Computed values

formula & case & functional & remark & transition level (2−/0) below Ec [eV] \\
\hline
O_i in a-In-Ga-Zn-O (In:Ga:Zn = 3:1:1) & site where the defect of charge 0 relaxes into a peroxide species, one O with Zn and Ga neighbors at 1.97 and 2.04 Å, its partner with In neighbors at 2.09 and 2.19 Å & HSE06 (relaxed in HSE06) & a learned potential made the glass; not checked against measurements, and a related check on crystals missed; the RPA puts such levels lower in energy; one site in one model; includes a lasting rearrangement of the glass & 0.51 \\